DFT results

Within hybrid DFT (HSE06), Hf3MnPd12 (space group P4/mmm) (+1.5% shear strain between [001] and [110]) is found to have a near-Fermi-level density of states (DOS, window half-width ≈ 0.4 eV) of 0.188 states/eV per atom, a degree of spin polarisation around E_F of 1.72 %, an E_strain of 1.134 meV/atom and a shear stress τ of 1.540 GPa. Within hybrid DFT (HSE06), Ta2Pb (space group I4/mmm) is found to have an enthalpy of formation of 0.24 eV per atom. TaW7 (space group P4/mmm) was studied in PET-MAD-S 1.6 (machine-learned potential), where its softest optical mode frequency at q = 0 (negative if unstable) equals 119.4 cm^-1. Within DFT (r2SCAN), BaLa2O4 (space group Cmcm) is found to have an atomic volume of 18.3 Å3/atom.